Relaxed structures from a DFT study of these cases:
- an N dangling bond (backed by three Ga) with S in place of the N near the interface of Si3N4 on the polar faces of GaN
- an N dangling bond (backed by three Ga) near the interface of Si3N4 on the polar faces of GaN

They can include metastable forms and reference structures, such as a clean host or a free molecule. Learned potentials proposed many of the starting structures, and made any amorphous part.

A periodic cell (Ga75H20N145SSi50, charge +2), relaxed in r2SCAN:
291
Lattice="11.4786 0 0 -0.4415 11.4701 0 -0.2932 -0.2245 23.9293" pbc="T T T"
H 7.3 10.741 0.032
S 8.25 7.727 0.135
N 10.157 1.264 0.466
N 0.047 6.651 0.494
N 9.185 4.433 0.66
N 6.074 5.011 0.715
N 1.683 0.495 0.835
N 6.971 2.037 0.774
N 3.821 2.744 0.828
N 0.75 3.597 0.825
N 3.043 5.808 0.826
N 2.116 8.904 0.829
N 10.573 9.759 0.763
N 4.277 11.13 0.806
N 5.157 8.143 0.871
N 7.404 10.589 1.022
Ga 8.728 2.495 1.268
Ga 10.288 7.95 1.286
Ga 0.403 1.727 1.385
Ga 5.643 3.205 1.404
Ga 10.954 4.912 1.407
Ga 7.761 5.383 1.442
Ga 4.719 6.31 1.404
Ga 1.792 7.065 1.353
Ga 0.86 10.267 1.426
Ga 9.248 11.045 1.381
Ga 6.463 0.389 1.497
Ga 3.354 0.955 1.481
Ga 2.571 4.125 1.454
Ga 6.814 8.847 1.495
Ga 3.837 9.396 1.524
N 10.09 7.893 3.217
N 0.344 1.782 3.346
N 8.781 2.544 3.264
N 10.956 4.873 3.317
N 7.857 5.611 3.304
N 1.677 7.132 3.33
N 9.216 10.982 3.321
N 6.507 0.251 3.421
N 3.459 0.993 3.417
N 5.641 3.307 3.355
N 2.559 4.045 3.392
N 4.796 6.363 3.361
N 6.983 8.673 3.368
N 3.888 9.41 3.425
N 0.808 10.169 3.375
Ga 1.671 0.497 4.021
Ga 10.086 1.287 4.018
Ga 6.995 2.049 3.987
Ga 3.885 2.78 4.041
Ga 0.798 3.551 4.005
Ga 9.212 4.309 3.973
Ga 6.067 5.078 4.016
Ga 3.004 5.846 3.987
Ga -0.065 6.639 3.997
Ga 8.334 7.401 3.951
Ga 5.211 8.123 4.047
Ga 2.104 8.896 4.042
Ga 10.525 9.692 3.985
Ga 7.442 10.483 4.013
Ga 4.32 11.202 4.084
N 6.996 2.024 5.936
N 0.799 3.546 5.949
N 9.199 4.314 5.907
N 6.107 5.07 5.941
N 3.011 5.84 5.938
N -0.082 6.62 5.934
N 8.331 7.383 5.89
N 10.518 9.675 5.926
N 7.441 10.444 5.946
N 1.676 0.491 5.974
N 10.082 1.26 5.962
N 3.892 2.779 5.979
N 5.223 8.13 5.969
N 2.119 8.905 5.974
N 4.33 11.193 6.01
Ga 6.548 0.24 6.611
Ga 3.436 1.001 6.641
Ga 0.371 1.768 6.641
Ga 8.752 2.53 6.595
Ga 5.662 3.28 6.602
Ga 2.567 4.058 6.61
Ga 10.968 4.824 6.587
Ga 7.875 5.596 6.551
Ga 4.774 6.336 6.599
Ga 1.698 7.115 6.598
Ga 10.086 7.906 6.594
Ga 6.997 8.654 6.573
Ga 3.887 9.4 6.621
Ga 0.799 10.181 6.636
Ga 9.205 10.941 6.614
N 8.752 2.523 8.536
N 5.661 3.262 8.542
N 10.983 4.815 8.531
N 7.875 5.593 8.482
N 4.783 6.312 8.537
N 1.708 7.109 8.531
N 10.098 7.925 8.536
N 6.993 8.646 8.508
N 6.543 0.215 8.56
N 3.44 0.99 8.585
N 0.383 1.751 8.601
N 2.571 4.042 8.558
N 3.888 9.375 8.551
N 0.81 10.17 8.596
N 9.209 10.93 8.564
Ga 9.197 4.326 9.129
Ga -0.064 6.623 9.14
Ga 8.329 7.375 9.127
Ga 5.231 8.102 9.147
Ga 10.079 1.249 9.199
Ga 6.987 2 9.194
Ga 3.892 2.774 9.226
Ga 0.826 3.538 9.247
Ga 6.125 5.042 9.158
Ga 3.008 5.822 9.203
Ga 2.129 8.878 9.228
Ga 7.439 10.415 9.191
Ga 4.313 11.161 9.184
Ga 1.702 0.464 9.296
Ga 10.538 9.699 9.288
N 8.343 7.388 11.038
N 10.06 1.253 11.135
N 9.193 4.351 11.05
N 6.141 4.997 11.104
N 3.004 5.813 11.145
N -0.065 6.648 11.056
N 5.246 8.057 11.08
N 4.276 11.104 11.116
N 6.99 1.968 11.156
N 3.895 2.769 11.176
N 0.825 3.541 11.239
N 2.145 8.842 11.181
N 7.429 10.401 11.153
N 1.718 0.441 11.276
N 10.552 9.752 11.317
Ga 6.477 0.16 11.718
Ga 8.77 2.573 11.698
Ga 10.956 4.879 11.652
Ga 7.868 5.633 11.72
Ga 4.796 6.259 11.71
Ga 10.089 7.909 11.739
Ga 6.998 8.597 11.712
Ga 5.669 3.227 11.777
Ga 1.672 7.059 11.815
Ga 3.932 9.291 11.757
Ga 3.493 0.976 11.867
Ga 0.346 1.724 11.855
Ga 2.602 4.063 11.927
Ga 9.124 11.009 11.869
Ga 0.928 10.111 12.01
H 0.196 1.526 13.391
N 6.108 -0.036 13.549
H 3.804 1.126 13.454
N 8.94 2.942 13.554
N 10.792 5.193 13.585
N 8.082 5.773 13.637
N 5.017 6.092 13.606
N 9.999 7.818 13.638
N 6.987 8.283 13.603
N 1.405 7.11 13.741
N 2.964 4.257 13.803
N 4.062 8.669 13.751
N 9.026 -0.021 13.933
N 5.59 3.121 13.862
H -0.011 4.528 13.994
N 1.57 9.797 13.96
H 6.563 3.363 14.086
Si 9.148 4.564 14.081
H 4.264 9.607 14.131
Si 8.403 7.414 14.154
Si 5.5 7.6 14.198
Si -0.216 6.826 14.261
H 0.451 2.647 14.437
Si 4.572 4.63 14.354
Si 2.388 8.317 14.48
H 9.325 10.95 14.476
Si 5.591 1.301 14.564
Si 6.962 11.148 14.624
Si 8.829 1.698 14.709
N 0.559 3.38 15.146
N 7.251 1.349 15.284
Si 2.185 3.877 15.263
Si 0.89 10.57 15.25
N 1.516 0.778 15.501
N 9.211 4.314 15.749
N 10.665 10.615 15.684
N 4.66 0.419 15.908
N 10.095 1.816 15.911
N 3.375 2.703 15.85
N 5.699 7.626 15.915
N 8.471 7.841 15.872
N 6.602 10.155 15.95
N -0.38 6.77 16.017
N 4.728 4.794 16.092
Si 10.62 3.438 16.16
N 2.806 8.016 16.177
Si -0.105 0.78 16.273
Si 3.023 1.137 16.268
H 9.069 5.113 16.351
N 1.967 5.225 16.405
Si 7.039 8.567 16.456
Si 9.813 7.562 16.895
Si 4.376 7.898 16.901
N 1.287 10.001 16.9
Si 5.274 10.83 16.927
Si 4.557 3.296 16.976
H 6.437 2.008 17.077
Si 0.511 5.729 17.143
Si 3.466 5.351 17.199
Si -0.363 10.17 17.298
N 4.253 9.544 17.545
N 11.083 4.182 17.607
Si 2.517 9.147 17.595
N 5.706 2.306 17.732
H 6.815 5.988 17.781
N 2.593 1.296 17.919
N -0.141 0.287 18.008
N 10.309 8.887 17.957
N 9.403 6.418 18.099
N 4.079 6.659 18.105
N 6.855 0.058 18.232
N 3.515 3.958 18.203
N 7.077 8.732 18.186
H 2.009 0.571 18.308
H 8.773 2.099 18.633
N 0.606 6.731 18.587
Si 7.926 5.92 18.739
Si 2.692 2.673 18.916
Si 7.391 10.313 18.936
Si 10.077 3.851 19.034
N 9.655 2.172 19.138
Si 5.905 1.225 19.17
N 8.362 4.374 19.315
N 2.125 8.823 19.349
Si 10.376 0.655 19.415
Si 10.575 6.487 19.375
N 8.998 10.646 19.536
Si 10.113 9.271 19.644
Si 6.502 8.062 19.722
Si 4.273 6.215 19.811
Si 1.62 7.234 19.922
N 4.997 -0.173 20.009
N 1.338 2.98 19.972
N 3.873 2.208 20.066
N 10.945 4.943 20.063
N 5.435 4.844 20.161
N 7.47 6.757 20.221
N 2.568 5.818 20.261
N 9.852 7.754 20.349
N 4.898 7.875 20.299
N 6.422 2.414 20.391
Si 7.121 3.984 20.414
N 6.772 9.625 20.418
N 2.146 0.272 20.521
Si 1.146 4.612 20.59
N -0.036 9.84 20.627
Si 1.706 10.019 20.594
Si 4.907 3.306 20.741
Si 3.785 0.678 20.795
Si 4.711 9.636 20.846
Si 1.139 1.558 21.059
H -0.388 10.675 21.116
N 10.994 0.895 21.154
Si 8.683 7.136 21.406
N 0.704 7.33 21.529
H 0.176 8.203 21.506
N 3.1 9.814 21.731
Si 7.15 10.024 22.029
N 8.382 0.144 22.241
N 7.357 4.287 22.157
N 0.794 4.79 22.302
N 9.584 5.922 22.307
N 4.495 3.609 22.385
N 4.071 0.914 22.474
Si 9.828 1.212 22.522
N 1.671 2.267 22.543
N 10.11 2.989 22.519
H 5.466 6.118 22.51
N 8.021 8.386 22.536
N 5.474 10.06 22.457
H 7.598 0.714 22.598
Si -0.124 6.201 22.611
Si 8.964 4.329 22.809
Si 5.756 4.72 22.882
Si 3.414 2.387 23.039
Si 0.385 3.328 23.035
Si 3.997 10.808 22.991
H 1.897 8.699 23.737
H 10.318 9.591 23.674
H 4.872 7.975 23.78

A periodic cell (Ga75H20N145SSi50), relaxed in r2SCAN:
291
Lattice="11.4786 0 0 -0.4415 11.4701 0 -0.2932 -0.2245 23.9293" pbc="T T T"
H 7.224 10.323 0.013
N 10.155 1.223 0.435
N 0.062 6.611 0.54
S 8.213 7.34 0.48
N 9.19 4.364 0.692
N 1.679 0.442 0.838
N 6.978 1.976 0.806
N 3.824 2.707 0.839
N 0.761 3.562 0.834
N 6.09 4.941 0.783
N 2.13 8.859 0.832
N 10.542 9.658 0.778
N 4.29 11.093 0.781
N 3.056 5.765 0.872
N 5.177 8.091 0.91
N 7.391 10.44 1.004
Ga 8.737 2.471 1.243
Ga 10.233 7.856 1.34
Ga 9.217 10.969 1.315
Ga 6.506 0.293 1.449
Ga 0.391 1.68 1.356
Ga 5.658 3.153 1.422
Ga 10.947 4.863 1.421
Ga 4.743 6.253 1.428
Ga 1.794 7.022 1.37
Ga 0.83 10.201 1.385
Ga 3.361 0.904 1.455
Ga 2.575 4.078 1.469
Ga 7.803 5.417 1.514
Ga 3.859 9.357 1.502
Ga 6.871 8.697 1.581
N 0.345 1.737 3.337
N 8.787 2.494 3.272
N 10.959 4.825 3.343
N 10.098 7.841 3.292
N 9.207 10.933 3.297
N 6.518 0.194 3.405
N 3.461 0.944 3.407
N 5.638 3.251 3.383
N 2.561 3.997 3.413
N 7.86 5.521 3.413
N 4.805 6.311 3.397
N 1.683 7.087 3.356
N 3.889 9.366 3.421
N 0.801 10.122 3.361
N 6.978 8.617 3.469
Ga 1.67 0.448 3.991
Ga 10.083 1.231 3.995
Ga 7.003 1.992 3.967
Ga 3.887 2.727 4.039
Ga 0.795 3.502 4.002
Ga 9.212 4.248 3.999
Ga 6.078 5.017 4.044
Ga 3.012 5.801 3.991
Ga -0.061 6.593 4.018
Ga 8.335 7.328 3.989
Ga 2.104 8.86 4.029
Ga 10.517 9.646 3.974
Ga 7.445 10.434 4.016
Ga 5.204 8.079 4.07
Ga 4.331 11.157 4.064
N 7 1.983 5.938
N 9.21 4.267 5.945
N 8.333 7.34 5.938
N 10.518 9.641 5.933
N 1.678 0.453 5.964
N 10.085 1.218 5.959
N 3.892 2.737 5.987
N 0.801 3.505 5.958
N 6.103 5.027 5.977
N 3.011 5.801 5.954
N -0.076 6.578 5.962
N 5.215 8.092 5.999
N 2.119 8.872 5.975
N 7.445 10.411 5.963
N 4.333 11.157 6.005
Ga 6.55 0.205 6.606
Ga 3.435 0.96 6.63
Ga 0.371 1.727 6.629
Ga 8.755 2.485 6.595
Ga 5.664 3.236 6.603
Ga 2.568 4.019 6.608
Ga 10.974 4.784 6.598
Ga 7.877 5.551 6.563
Ga 4.772 6.296 6.61
Ga 1.702 7.082 6.598
Ga 10.091 7.872 6.598
Ga 6.997 8.619 6.575
Ga 3.884 9.369 6.619
Ga 0.797 10.147 6.625
Ga 9.208 10.906 6.614
N 8.754 2.493 8.544
N 10.988 4.787 8.547
N 7.876 5.563 8.5
N 1.711 7.085 8.538
N 10.103 7.9 8.548
N 6.992 8.623 8.519
N 6.542 0.191 8.565
N 3.439 0.963 8.582
N 0.384 1.724 8.601
N 5.662 3.232 8.551
N 2.572 4.015 8.564
N 4.782 6.285 8.553
N 3.886 9.354 8.556
N 0.81 10.145 8.594
N 9.21 10.905 8.572
Ga 9.2 4.298 9.131
Ga -0.06 6.598 9.142
Ga 8.33 7.351 9.124
Ga 5.23 8.08 9.144
Ga 10.082 1.223 9.201
Ga 6.989 1.975 9.195
Ga 3.892 2.746 9.223
Ga 0.828 3.51 9.249
Ga 6.125 5.014 9.161
Ga 3.007 5.797 9.205
Ga 2.128 8.856 9.227
Ga 7.439 10.393 9.191
Ga 4.313 11.138 9.183
Ga 1.701 0.438 9.29
Ga 10.54 9.675 9.287
N 8.344 7.374 11.037
N 10.062 1.24 11.139
N 9.196 4.339 11.054
N 6.141 4.982 11.111
N 3.004 5.799 11.148
N -0.061 6.633 11.06
N 5.246 8.045 11.079
N 4.275 11.091 11.117
N 6.992 1.958 11.16
N 3.894 2.753 11.176
N 0.826 3.524 11.245
N 2.144 8.83 11.182
N 7.429 10.391 11.158
N 1.714 0.424 11.269
N 10.553 9.739 11.318
Ga 6.475 0.152 11.718
Ga 8.773 2.563 11.701
Ga 10.959 4.865 11.657
Ga 7.87 5.62 11.721
Ga 4.796 6.25 11.707
Ga 10.091 7.894 11.735
Ga 6.999 8.584 11.706
Ga 5.666 3.214 11.778
Ga 1.675 7.048 11.82
Ga 3.931 9.28 11.755
Ga 3.486 0.96 11.87
Ga 0.349 1.708 11.859
Ga 2.604 4.05 11.928
Ga 9.126 10.997 11.873
Ga 0.928 10.1 12.015
H 3.752 1.11 13.447
H 0.206 1.513 13.395
N 6.109 -0.009 13.55
N 8.949 2.948 13.552
N 10.796 5.198 13.588
N 8.084 5.773 13.636
N 5.018 6.1 13.601
N 10.001 7.817 13.631
N 6.989 8.28 13.595
N 1.406 7.121 13.742
N 4.063 8.677 13.745
N 2.959 4.271 13.798
N 9.033 -0.014 13.932
N 5.586 3.128 13.866
H -0.011 4.533 14.005
N 1.571 9.808 13.959
H 6.558 3.378 14.083
Si 9.153 4.57 14.085
H 4.267 9.614 14.127
Si 8.406 7.416 14.153
Si 5.502 7.607 14.197
Si -0.214 6.834 14.268
Si 4.564 4.645 14.356
H 0.455 2.655 14.451
Si 2.388 8.329 14.484
H 9.332 10.96 14.482
Si 5.611 1.323 14.58
Si 6.968 11.165 14.618
Si 8.844 1.708 14.711
N 0.559 3.396 15.149
N 7.266 1.365 15.279
Si 2.183 3.899 15.266
Si 0.901 10.591 15.253
N 1.529 0.799 15.501
N 10.676 10.639 15.678
N 3.376 2.732 15.846
N 9.209 4.322 15.752
N 4.665 0.453 15.902
N 10.106 1.831 15.906
N 5.702 7.642 15.907
N 8.477 7.851 15.86
N 6.598 10.165 15.928
N -0.38 6.784 16.016
N 4.72 4.827 16.085
Si 10.621 3.455 16.173
N 2.812 8.035 16.171
Si -0.093 0.8 16.28
Si 3.029 1.169 16.275
H 9.049 5.11 16.367
N 1.966 5.249 16.393
Si 7.047 8.579 16.446
Si 9.814 7.58 16.904
Si 4.384 7.922 16.903
N 1.295 10.021 16.895
Si 5.279 10.859 16.918
Si 4.548 3.336 16.977
H 6.436 2.058 17.066
Si 0.515 5.747 17.149
Si 3.459 5.388 17.202
Si -0.357 10.193 17.301
N 4.256 9.572 17.529
N 11.086 4.204 17.61
Si 2.519 9.162 17.603
N 5.707 2.36 17.718
N 2.606 1.341 17.924
H 6.82 6.056 17.886
N 10.31 8.912 17.944
N -0.13 0.315 18.002
N 9.41 6.425 18.093
N 4.076 6.691 18.102
N 6.859 0.12 18.166
N 3.507 3.995 18.196
N 7.099 8.761 18.156
H 2.056 0.602 18.337
N 0.629 6.741 18.581
H 8.744 2.141 18.663
Si 7.947 6.001 18.831
Si 2.687 2.72 18.931
Si 7.381 10.36 18.871
N 9.653 2.204 19.114
Si 10.078 3.882 19.053
Si 5.92 1.273 19.151
N 2.121 8.845 19.337
Si 10.37 0.682 19.412
N 8.375 4.431 19.362
Si 10.594 6.499 19.367
N 8.987 10.673 19.487
Si 6.521 8.13 19.731
Si 10.117 9.291 19.655
Si 4.296 6.274 19.827
Si 1.626 7.261 19.94
N 4.987 -0.069 19.951
N 1.318 3.015 19.963
N 3.834 2.292 20.112
N 10.962 4.966 20.068
N 5.445 4.9 20.174
N 2.586 5.852 20.27
N 7.527 6.883 20.282
N 9.944 7.753 20.312
N 4.912 7.92 20.274
N 6.64 9.768 20.31
N 6.414 2.471 20.372
N 2.156 0.313 20.508
Si 7.129 4.034 20.451
Si 1.153 4.643 20.608
N -0.015 9.888 20.6
Si 1.73 10.058 20.585
Si 3.788 0.735 20.796
Si 4.907 3.365 20.755
Si 4.8 9.738 20.805
N 10.996 0.937 21.13
Si 1.139 1.589 21.051
H -0.377 10.693 21.125
Si 8.743 7.411 21.485
H 0.189 8.224 21.524
N 0.74 7.365 21.567
N 3.155 9.871 21.679
Si 7.3 10.151 21.887
N 8.353 0.351 22.107
N 7.37 4.298 22.191
N 8.365 8.894 22.214
N 0.81 4.818 22.319
N 9.599 6.011 22.332
H 7.543 0.91 22.398
N 4.518 3.627 22.412
N 5.556 10.155 22.406
N 4.088 0.935 22.473
Si 9.808 1.275 22.485
N 1.681 2.288 22.538
N 10.136 3.041 22.518
H 5.478 6.106 22.589
Si -0.129 6.224 22.635
Si 8.982 4.402 22.837
Si 3.43 2.398 23.044
Si 0.393 3.348 23.039
Si 5.784 4.71 22.957
Si 4.065 10.823 22.957
H 1.903 8.632 23.74
H 10.152 9.412 23.685
H 4.947 7.915 23.821

A periodic cell (Ga75H20N145SSi50, charge +1, net moment 1 μB), relaxed in r2SCAN:
291
Lattice="11.4786 0 0 -0.4415 11.4701 0 -0.2932 -0.2245 23.9293" pbc="T T T"
H 7.179 10.397 0.015
N 10.154 1.237 0.438
S 8.226 7.423 0.415
N 0.056 6.626 0.523
N 9.187 4.384 0.68
N 1.681 0.459 0.83
N 6.977 1.992 0.784
N 3.825 2.72 0.833
N 0.758 3.574 0.83
N 6.087 4.964 0.76
N 2.124 8.874 0.832
N 10.552 9.688 0.777
N 4.285 11.104 0.785
N 3.05 5.779 0.851
N 5.172 8.107 0.9
N 7.39 10.471 1.001
Ga 8.73 2.485 1.255
Ga 10.256 7.885 1.338
Ga 9.22 10.993 1.327
Ga 0.395 1.694 1.364
Ga 5.659 3.171 1.415
Ga 10.948 4.877 1.417
Ga 4.733 6.27 1.421
Ga 1.795 7.036 1.366
Ga 0.841 10.225 1.404
Ga 6.495 0.322 1.464
Ga 3.358 0.922 1.464
Ga 2.575 4.094 1.465
Ga 7.797 5.441 1.471
Ga 3.852 9.369 1.51
Ga 6.854 8.732 1.575
N 0.343 1.753 3.336
N 8.783 2.513 3.266
N 10.957 4.843 3.333
N 1.681 7.103 3.346
N 10.097 7.861 3.276
N 9.204 10.95 3.295
N 6.514 0.214 3.406
N 3.46 0.962 3.408
N 5.64 3.271 3.37
N 2.559 4.014 3.404
N 7.86 5.558 3.366
N 4.8 6.329 3.384
N 3.888 9.382 3.421
N 0.802 10.141 3.367
N 6.977 8.636 3.453
Ga 1.669 0.467 4.003
Ga 10.081 1.25 3.999
Ga 6.999 2.012 3.974
Ga 3.887 2.747 4.038
Ga 0.794 3.519 4.003
Ga 9.207 4.273 3.985
Ga 6.078 5.04 4.029
Ga 3.009 5.816 3.991
Ga -0.061 6.609 4.015
Ga 8.336 7.352 3.985
Ga 2.103 8.874 4.035
Ga 10.518 9.665 3.979
Ga 7.442 10.453 4.018
Ga 5.201 8.094 4.068
Ga 4.326 11.173 4.07
N 6.997 1.998 5.935
N 9.204 4.285 5.928
N 3.01 5.816 5.948
N 8.332 7.356 5.927
N 10.516 9.657 5.93
N 1.676 0.468 5.966
N 10.082 1.234 5.955
N 3.891 2.754 5.982
N 0.798 3.521 5.953
N 6.104 5.044 5.961
N -0.079 6.594 5.954
N 5.214 8.106 5.992
N 2.116 8.885 5.975
N 7.442 10.426 5.959
N 4.331 11.171 6.005
Ga 6.548 0.219 6.608
Ga 3.434 0.977 6.633
Ga 0.369 1.743 6.632
Ga 8.753 2.503 6.592
Ga 5.662 3.254 6.6
Ga 2.565 4.034 6.608
Ga 10.97 4.799 6.593
Ga 7.875 5.567 6.56
Ga 4.772 6.31 6.606
Ga 1.699 7.095 6.599
Ga 10.088 7.887 6.598
Ga 6.995 8.633 6.576
Ga 3.882 9.382 6.62
Ga 0.796 10.162 6.628
Ga 9.206 10.922 6.615
N 8.751 2.506 8.539
N 5.659 3.245 8.546
N 10.984 4.799 8.54
N 7.873 5.576 8.494
N 4.78 6.297 8.547
N 1.708 7.096 8.536
N 10.1 7.912 8.544
N 6.99 8.633 8.515
N 6.54 0.202 8.563
N 3.437 0.975 8.582
N 0.381 1.736 8.599
N 2.569 4.027 8.561
N 3.884 9.364 8.554
N 0.808 10.157 8.595
N 9.207 10.917 8.569
Ga 9.197 4.31 9.13
Ga -0.063 6.609 9.14
Ga 8.327 7.362 9.124
Ga 5.228 8.09 9.144
Ga 10.078 1.236 9.199
Ga 6.986 1.987 9.193
Ga 3.89 2.759 9.222
Ga 0.825 3.523 9.246
Ga 6.122 5.026 9.159
Ga 3.005 5.808 9.203
Ga 2.126 8.866 9.227
Ga 7.437 10.403 9.189
Ga 4.31 11.149 9.182
Ga 1.699 0.451 9.291
Ga 10.537 9.687 9.287
N 8.34 7.382 11.037
N 10.059 1.248 11.136
N 9.192 4.346 11.052
N 6.138 4.991 11.107
N 3.001 5.807 11.146
N -0.065 6.641 11.058
N 5.243 8.053 11.078
N 4.272 11.099 11.115
N 6.988 1.964 11.158
N 3.891 2.763 11.175
N 0.822 3.533 11.241
N 2.141 8.837 11.181
N 7.426 10.398 11.154
N 1.714 0.435 11.273
N 10.55 9.748 11.317
Ga 6.473 0.157 11.714
Ga 8.769 2.569 11.699
Ga 10.955 4.873 11.653
Ga 7.866 5.628 11.717
Ga 4.793 6.256 11.705
Ga 10.087 7.903 11.734
Ga 6.995 8.592 11.706
Ga 5.665 3.223 11.775
Ga 1.671 7.055 11.816
Ga 3.928 9.287 11.752
Ga 3.489 0.971 11.866
Ga 0.345 1.718 11.857
Ga 2.599 4.058 11.925
Ga 9.123 11.005 11.868
Ga 0.925 10.108 12.01
H 3.789 1.128 13.45
H 0.197 1.524 13.393
N 6.102 -0.021 13.545
N 8.942 2.949 13.552
N 10.79 5.2 13.586
N 8.079 5.776 13.634
N 5.012 6.1 13.601
N 9.996 7.821 13.632
N 6.984 8.284 13.597
N 1.401 7.121 13.741
N 4.059 8.677 13.746
N 2.953 4.27 13.799
N 9.025 -0.011 13.931
N 5.581 3.131 13.862
H -0.016 4.535 14
N 1.568 9.81 13.958
H 6.553 3.376 14.085
Si 9.146 4.571 14.081
Si 8.4 7.418 14.148
H 4.263 9.616 14.125
Si 5.496 7.607 14.193
Si -0.219 6.835 14.262
H 0.445 2.658 14.446
Si 4.561 4.643 14.352
Si 2.384 8.33 14.479
H 9.323 10.961 14.477
Si 5.589 1.316 14.562
Si 6.96 11.163 14.616
Si 8.829 1.709 14.708
N 0.552 3.393 15.151
Si 0.893 10.59 15.249
N 7.249 1.363 15.275
Si 2.177 3.896 15.264
N 1.517 0.798 15.501
N 9.202 4.324 15.749
N 10.668 10.635 15.678
N 3.368 2.726 15.847
N 4.654 0.443 15.9
N 10.091 1.83 15.91
N 5.696 7.638 15.908
N 8.47 7.85 15.86
N 6.595 10.165 15.933
N -0.386 6.783 16.016
N 4.716 4.821 16.085
Si 10.612 3.454 16.168
N 2.805 8.034 16.172
Si -0.106 0.798 16.274
Si 3.02 1.163 16.271
H 9.046 5.117 16.357
N 1.959 5.246 16.397
Si 7.039 8.577 16.441
Si 9.807 7.576 16.896
Si 4.377 7.917 16.899
N 1.289 10.022 16.896
Si 5.271 10.854 16.912
Si 4.544 3.327 16.974
H 6.425 2.042 17.058
Si 0.507 5.745 17.146
Si 3.456 5.38 17.198
Si -0.362 10.189 17.294
N 4.253 9.566 17.534
N 11.076 4.202 17.61
Si 2.515 9.162 17.596
N 5.701 2.344 17.717
N 2.593 1.33 17.922
H 6.806 6.041 17.852
N 10.305 8.908 17.944
N -0.147 0.305 18.003
N 9.399 6.433 18.098
N 4.073 6.685 18.102
N 6.857 0.105 18.178
N 3.505 3.988 18.197
N 7.094 8.753 18.161
H 2.035 0.595 18.327
H 8.762 2.128 18.629
N 0.612 6.746 18.584
Si 7.931 5.974 18.796
Si 2.679 2.711 18.922
Si 7.384 10.351 18.874
Si 10.073 3.875 19.048
Si 5.914 1.263 19.148
N 9.647 2.196 19.127
N 8.365 4.416 19.346
N 2.121 8.842 19.339
Si 10.37 0.678 19.418
Si 10.58 6.501 19.369
N 8.987 10.661 19.523
Si 10.123 9.289 19.64
Si 6.511 8.116 19.72
Si 4.283 6.256 19.817
Si 1.619 7.257 19.931
N 4.985 -0.096 19.962
N 1.313 3.009 19.963
N 3.834 2.274 20.097
N 10.948 4.966 20.068
N 5.438 4.887 20.166
N 2.575 5.846 20.265
N 7.497 6.844 20.265
N 9.898 7.765 20.326
N 4.905 7.914 20.278
N 6.669 9.742 20.328
N 6.407 2.455 20.373
Si 7.122 4.016 20.437
N 2.149 0.303 20.512
Si 1.144 4.638 20.6
N -0.023 9.874 20.607
Si 1.721 10.049 20.585
Si 4.899 3.352 20.746
Si 3.782 0.726 20.79
Si 4.76 9.709 20.803
N 10.992 0.925 21.14
Si 1.137 1.584 21.053
H -0.382 10.691 21.117
Si 8.717 7.282 21.454
H 0.181 8.224 21.518
N 0.72 7.358 21.551
N 3.137 9.854 21.693
Si 7.207 10.187 21.907
N 8.344 0.325 22.149
N 7.364 4.293 22.177
N 8.277 8.805 22.248
N 0.802 4.815 22.312
N 9.588 5.983 22.324
N 4.508 3.625 22.4
N 5.524 10.138 22.413
N 4.08 0.932 22.468
H 7.558 0.884 22.51
Si 9.816 1.267 22.5
N 1.677 2.287 22.536
N 10.131 3.031 22.514
H 5.477 6.11 22.56
Si -0.125 6.222 22.632
Si 8.973 4.371 22.831
Si 5.772 4.713 22.934
Si 3.424 2.399 23.042
Si 0.393 3.347 23.039
Si 4.03 10.825 22.967
H 1.898 8.656 23.74
H 10.23 9.463 23.685
H 4.93 7.931 23.811
